{"compound": "bare W(110) slab", "system": "pentakis(dimethylamido)tantalum adsorbed on a full inhibitor layer of (dimethylamino)trimethylsilane (bound by SiMe3(NMe2) → SiC5H14N* + ½ H2; 2.0 per nm²), less one molecule per cell,, 1.48 nm² cell", "method": "r²SCAN+rVV10", "remark": "its electronic state is in doubt", "closest approach of the molecule's H to any surface W atom [angstrom]": 2.27, "z(Ta, precursor) − z(top heavy atom, undisturbed layer) [angstrom]": 0.6, "total Bader charge of the adsorbed molecule [e]": -0.06}